Simulation summary

Si3N4/Al0.25Ga0.75N stack with interfaces on the polar Al0.25Ga0.75N faces, N atom (bonded to 1 H at 1.02 Å and 3 Si at 1.79 to 1.91 Å; 3.4 Å from the defect's centre; 3.2 Å into the amorphous Si3N4 from the interface at the metal face (0001) of Al0.25Ga0.75N) at an N vacancy (charge 0; spin moment 1 μB; 3.4 Å into the amorphous Si3N4 from the interface at the metal face (0001) of Al0.25Ga0.75N) in a stack by HSE06 ΔSCF (remark: atoms' shifts narrowly missed their lab check; one small model of the interface; the mean of any spin-split line; includes this model's interface dipole) -> core-level N 1s binding-energy shift (relative to the mean line inside the Al0.25Ga0.75N without the defect) 2.46 eV
TMS-functionalized α-cristobalite SiO2(101) with 2.4 O-TMS and 2.4 OH per nm², N atom (in a molecule with no bond to the surface; bonded to 2 H and C; accepting an H bond from O, donating 2 H bonds to O) of intact adsorbed aniline, coverage 0.61 × 10¹⁴ cm⁻² by PBEsol ΔSCF on r2SCAN+rVV10 geometries (remark: not checked against measurements; one of several forms of this termination) -> core-level N 1s binding-energy shift (relative to N bonded to 2 H and C in gaseous aniline) -1.39 eV
β-Si3N4, hydrogen in an interstitial position paired with an aluminum atom occupying a silicon lattice site (H(i)–Al(Si)), charge 0, atom: N with 1 H at 1.06 Å, 2 Si at 1.78 Å and 1 Al at 1.92 Å, 1.1 Å from the defect by HSE06 ΔSCF on r2SCAN geometries (remark: such values missed their lab check) -> core-level N 1s binding-energy shift (relative to the same site in the perfect crystal) 1.17 eV, core-level N 1s binding-energy shift (relative to the mean over N's sites in the perfect crystal) 0.87 eV
Si2N2O (space group Cmc21), O on N's site next to interstitial H, charge 0, atom: N with 3 Si at 1.70 to 1.71 Å, 4.1 Å from the defect by r2SCAN ΔSCF (remark: such values missed their lab check) -> core-level N 1s binding-energy shift (relative to the perfect crystal) -0.19 eV, initial-state part of the N 1s shift (relative to the perfect crystal) -0.27 eV, final-state (screening) part of the N 1s shift (relative to the perfect crystal) 0.08 eV
Si3N4 on (111) silicon, N atom (bonded to 2 Si at 1.63 to 1.64 Å with an angle of 144°; 2.7 Å into the amorphous Si3N4 from the interface) in a stack by r2SCAN ΔSCF on HSE06 geometries (remark: atoms' shifts narrowly missed their lab check; one small model of the interface) -> core-level N 1s binding-energy shift (relative to the mean line inside the amorphous Si3N4) -2.24 eV
hydroxyl-covered monoclinic HfO2(-111) with OH densities of 2.3 nm⁻² (terminal) and 2.3 nm⁻² (bridging), N atom (in C8H25N4Sn; bonded to 2 C and Sn) of reacted Sn(NMe2)4 (turned into C8H25N4Sn (with H from the slab, on Hf and O)), coverage 0.76 × 10¹⁴ cm⁻² by HSE06 ΔSCF on r2SCAN+rVV10 geometries (remark: not checked against measurements; other products may be lower) -> core-level N 1s binding-energy shift (relative to N bonded to 2 C and Sn in gaseous Sn(NMe2)4) -0.21 eV
hexagonal GaN, sulfur atom occupying a nitrogen lattice site (S(N)), charge +1, atom: N with 4 Ga at 1.91 to 1.96 Å, 3.3 Å from the defect by r2SCAN ΔSCF (remark: such values missed their lab check) -> core-level N 1s binding-energy shift (relative to the perfect crystal) 0.46 eV, initial-state part of the N 1s shift (relative to the perfect crystal) 0.47 eV, final-state (screening) part of the N 1s shift (relative to the perfect crystal) -0.01 eV
clean TiN(100) surface, N atom (in C4H12NSi; bonded to 2 C and Si, and to Ti of the surface) of the adsorbed product of the step SiMe2(NMe2)2 → SiMe2(NMe2)* + NMe2*, coverage 0.86 × 10¹⁴ cm⁻² by PBEsol ΔSCF on r2SCAN+rVV10 geometries (remark: not checked against measurements; the product may have lower forms; the hole is probably overscreened in this small cell) -> core-level N 1s binding-energy shift (relative to N bonded to 2 C and Si in gaseous SiMe2(NMe2)2, after adding the adsorbate-free surface's work function) -1.39 eV